the Σ17 [1-10](334) symmetric tilt grain boundary in CsCl-type RuAl was studied in r²SCAN, where its distance from the center of the largest interstitial hole to the nearest nucleus equals 2.13 Å.
the Mo + Pd system (two neutral atoms in free space) (lowest electronic state found, spin-unrestricted) was studied in scalar-relativistic CCSD(T) (remark: unlike r2SCAN's), where its twice the total spin projection (2S_z) at 0.5 Å equals 4 and its twice the total spin projection (2S_z) at 1.6 Å equals 2.
coherently strained Pd on TiN(111) with a full O monolayer where the next N layer would sit was studied in rev-vdW-DF2 (remark: the same calculation in r2SCAN+rVV10 missed its lab check on wetting; an idealized termination), where its layer 1 addition energy per atom, relative to the equilibrium bulk metal (negative: wets) equals 1.38 eV, its film growth energy per atom for monolayer 2, referenced to the relaxed bulk metal equals 0.02 eV, its film growth energy per atom for monolayer 3, referenced to the relaxed bulk metal equals 0.05 eV, its Δγ = (EML/sub − E_sub − N E_bulk)/A equals 2.86 J/m² and its adsorption energy per atom of the first monolayer, free-atom reference (positive = exothermic) equals 2.65 eV.
gaseous LuOCl (name: chlorooxolutetium) was studied in ωB97M-V//ωB97X-D3(BJ), where its contribution of lutetium 6s atomic orbitals to the molecular orbital holding the excess electron in the relaxed anion equals 64 %, its contribution of lutetium 5d atomic orbitals to the molecular orbital holding the excess electron in the relaxed anion equals 7 %, its proportion of the additional electron's orbital in the relaxed negative ion not described by the free atoms' occupied shells equals 23 % and its r_rms of the extra electron's orbital in the relaxed anion equals 2.4 Å.
Within DD-PBE0, F interstitial in amorphous In-Ga-Zn-O (In:Ga:Zn = 4:2:3) (at a site where it rests at charge -1 as a fluoride ion, with F bonded to In at 2.23 Å, In at 2.25 Å, Zn at 2.49 Å, Fermi level at the conduction band minimum, against ½F2) (remark: a learned potential made the glass; not checked against measurements; one site in one model) is found to have a formation energy in charge state -1 of -2.80 eV.
Within DD-RSH-CAM, Bi_{Zr} in HfZrO4 [#2] (an ordered alloy) (remark: spin-orbit coupling matters here, and is left out; this method missed its lab check) is found to have an ε(-/+) − Ev of 2.70 eV and an Ec − ε(-/+) of 3.81 eV.
A Ga atom (neighbours O at 1.83, 1.84 and 1.89 Å; nearest metal Zn at 2.99 Å; 1.81 Å from the defect) with the most spin in its sphere at an O vacancy (charge +1; the missing O was bonded to 1 In, 2 Ga and 1 Zn; nearest metals Ga at 1.8 Å, Ga at 1.9 Å, In at 2.7 Å, Zn at 2.9 Å and Zn at 3.7 Å) in InGaZnO4 in a low-density amorphous state at 5.24 g/cm³ was studied in LAK on r2SCAN geometries (remark: not checked against measurements; a learned potential made the glass; the isotropic part lacks core polarization; this form is never the stable one in HSE06), where its ⁶⁹Ga isotropic HFC constant equals 1856 MHz, its smallest-magnitude principal value of the ⁶⁹Ga hyperfine tensor equals 1786 MHz, its principal value of A(⁶⁹Ga) with the second-largest magnitude equals 1786 MHz and its ⁶⁹Ga hyperfine coupling Azz (largest-magnitude principal value) equals 1997 MHz.
Within DD-PBE0 on HSE06 geometries, Cu on Al's site in alpha-Al2O3 [R-3c] (charge -1, spin 1/2, about C1 symmetry, nucleus: Cu with 6 O at 1.92 to 2.16 Å, part of the defect and with the most spin) (remark: transition-metal guests' couplings missed their lab check; the orbital term is left out, and may be large) is found to have an axial hyperfine parameter b of copper-63 (A∥ = a_iso + 2b) of 316 MHz.
Within r2SCAN+rVV10, polar orthorhombic (Pca21) HfO2 with Al on 12.5% of the cation sites, Ti on 6.25% of the cation sites and compensating vacancies on 3.12% of the O sites (stress-free, one quasi-random Hf26Al4Ti2O62 cell) (remark: the polar phase is strongly distorted) is found to have a CN_eff(O) of 3.1 and a mean interatomic distance from O to its bonded neighbors of 2.064 Å.
A vacancy of O in alpha-quartz GeO2 [P3121] (charge +1, spin 1/2, about C1 symmetry, nucleus: O with 2 Ge at 1.74 Å, 4.43 Å from the atom with the most spin) was studied in HSE06 (remark: this charge is never the stable one), where its p contribution to the site's PAW-sphere spin magnetisation equals 0.004 electrons.
the gas-phase reaction CF → C + F was studied in a collision-limit estimate on ωB97M(2)//PBE0-D3(BJ) (remark: not checked against measurements), where its log10 k∞ (s⁻¹), upper bound, 200 °C equals -44.6, its log10 k∞ (s⁻¹), upper bound, 300 °C equals -34.0 and its log10 k∞ (s⁻¹), upper bound, 400 °C equals -26.7.
gaseous BrNO (name: nitrosyl bromide) was studied in ωB97X-D3(BJ), where its harmonic vibrational frequency of mode 1 of 3 (ascending order) equals 295 cm-1, its harmonic vibrational frequency of mode 2 of 3 (ascending order) equals 593 cm-1 and its harmonic vibrational frequency of mode 3 of 3 (ascending order) equals 1927 cm-1.
the reaction Ir(acac)3* → Ir(CH3C(O)CHC(CH2)O)(acac)2* + H* on Al/Ir-terminated IrAl(110) (acac: acetylacetonate) was studied in r2SCAN+rVV10//rev-vdW-DF2 (remark: the same calculation in rev-vdW-DF2 missed its lab check), where its energy barrier for the surface reaction from the adsorbed initial state equals 0.37 eV and its apparent activation energy relative to the gas-phase reactant equals -1.19 eV.
Within HSE06 on r2SCAN geometries, a Ga atom (bonded to 4 O; 3.66 Å from the defect) at an O vacancy holding one H (charge -1; as H on metal; the missing O was bonded to 1 In, 1 Ga and 2 Zn; nearest metals Ga at 1.5 Å, Zn at 1.9 Å, Zn at 2.6 Å, In at 2.7 Å and Ga at 3.6 Å) in amorphous indium gallium zinc oxide with an atomic ratio of In:Ga:Zn = 1:3:2 (remark: such values missed their lab check; a learned potential made the glass; it may ionize in a larger cell; metals trap two of the electrons, and in HSE06 such forms are almost never as stable as charge +1) is found to have a ⁷¹Ga quadrupolar coupling constant C_Q of -20.0 MHz.
fluorine incorporated in place of oxygen in the amorphous In2O3 network (at an O site originally bonded to In at 2.12 Å, In at 2.12 Å, In at 2.18 Å, In at 2.25 Å) was studied in DD-PBE0 (remark: a learned potential made the glass; not checked against measurements; one site in one model; the ion has left its site, so it's more like an interstitial near a neutral vacancy), where its Ec − ε(-/+) equals -1.16 eV.
Within ωB97M-V with measured sublimation enthalpies and rev-vdW-DF2's formation energy of the solid, the reaction W(CH3)6(g) + 2 SiH3CH3(g) → WSi2(s) + C2H6(g) + 6 CH4(g) (remark: this method missed its lab check) is found to have a heat of reaction at 298 K (ΔH) of -8.54 eV.